First-principles data

tetragonal Be1 Cd3 S4 in #121, uniaxially strained by +1% along [110]; DFT (PBEsol); atomic volume: 22 Å^3/atom
trigonal Mn6 S1 Se1 Te4 in #156; DFT (r2SCAN); ρ: 4.461 g/cm^3; mean nearest-neighbour distance: 2.640 angstrom; a: 4.377 angstrom; c-axis length: 21.34 angstrom; mean distance between the manganese site and the 4 closest atoms: 2.682 angstrom